Calculated properties

When Te on As's site next to interstitial H in zinc-blende GaAs in F-43m (charge 0) is calculated with r2SCAN, the Q_Ga (Bader, single atom at r = 0.8 Å from the defect centre) is 0.74 e, the mean QTAIM charge q(As) of 3 atoms 2.5 Å from the centre of the defect is -0.67 e, the mean QTAIM charge q(Ga) of 3 atoms 3.9 Å from the centre of the defect is 0.70 e, the mean QTAIM charge q(Ga) of 3 atoms 4.2 Å from the centre of the defect is 0.65 e, the mean QTAIM charge q(As) of 3 atoms 4.6 Å from the centre of the defect is -0.65 e and the Q_As (Bader, single atom at r = 4.8 Å from the defect centre) is -0.66 e.
When chlorine incorporated on the phosphorus sublattice (Cl(P)) in GaP (charge state 0) is calculated with r2SCAN, the mean QTAIM charge q(Ga) of 2 atoms 2.4 Å from the centre of the defect is 0.87 e, the mean QTAIM charge q(Ga) of 2 atoms 2.9 Å from the centre of the defect is 0.62 e, the mean QTAIM charge q(P) of 4 atoms 3.4 Å from the centre of the defect is -0.78 e, the mean QTAIM charge q(P) of 2 atoms 3.7 Å from the centre of the defect is -0.78 e, the mean QTAIM charge q(Ga) of 2 atoms 3.7 Å from the centre of the defect is 0.80 e and the mean QTAIM charge q(P) of 2 atoms 4.0 Å from the centre of the defect is -0.80 e.
We ran r²SCAN on r²SCAN+rVV10 geometries on a Ga atom (in C2H5Ga; bonded to C, and to 3 O of the surface) of the adsorbed product of the step O-H* + O-GaEt2* → (O)2GaEt* + C2H6 (earlier: GaEt3 binds at O-H and loses Et as C2H6) on amorphous InGaZnO4 with 6.9 OH per nm² (coverage 0.86 per nm²) (remark: one small patch, and a learned potential made the glass; the surface is metastable, as it has a lower form; the product may have lower forms) and found that its ground-state QTAIM charge of Ga is 1.62 e, its net Bader charge of the core-ionized gallium atom, core-hole charge included is 1.96 e and its adsorbate's uptake of Bader electrons in response to core ionisation (overstates the charge transfer) is 0.39.
We ran r²SCAN on r²SCAN+rVV10 geometries on a surface Ga atom (bonded to 3 N, and to O of the adsorbate; 1.6 Å below the adsorbate-free surface's top heavy atom) beside reacted MoO2Cl2 (turned into Cl2FMoO2 (with F from the slab, on F and Ga)) on GaN(10-10), with one F on each top Ga and one H on each top N (coverage 1.01 per nm²) (remark: other products may be lower) and found that its ground-state QTAIM charge of Ga is 1.72 e and its net Bader charge of the core-ionized gallium atom, core-hole charge included is 2.07 e.
When N on O's site next to interstitial Li in beta-Ga2O3 in C2/m (charge 0, on the O site with 4 Ga at 1.87 to 2.07 Å, atom: Ga with 5 O at 1.89 to 2.20 Å, 1 N at 1.91 Å and 1 Li at 2.30 Å, 1.9 Å from the defect) is calculated with r2SCAN, the Ga Bader charge q (ground state) is 1.89 e and the change in Ga Bader charge relative to the perfect crystal is -0.11 e.
We ran r2SCAN on an added Ga atom in a-La₂Si₂O₇ (charge 0 e, most stable site in each amorphous cell, cell-averaged) (remark: a learned potential made the glass) and found that its Bader charge of Ga is 0.30 e and its total magnetization is 1 μ_B.
When a gallium–yttrium defect pair (Ga(Al)–Y(Al)) in sapphire (Al₂O₃) (charge -2, atom: Ga with 6 O at 2.00 to 2.57 Å, part of the defect) is calculated with r2SCAN, the Ga Bader charge q (ground state) is 0.87 e.